Calculated properties

DD-r²SCAN predicts that the Ge(Zr) defect in monoclinic zirconium oxide (space group #14) (in its lowest form at each charge) (remark: not checked against measurements) has a V_rel (q = -2, EF = VBM) of 12.3 Å3, a relaxation volume of the defect with charge -2, electron chemical potential at the CBM of 11.7 Å3, a dE_f/dε_∥ ((001) biaxial strain, tension positive, charge state -2, EF = E_VBM) of -174 meV/% and a ∂E_form/∂ε for [100] uniaxial loading with free lateral relaxation, tensile strain positive, charge -2, Fermi energy at the VBM of -156 meV/%.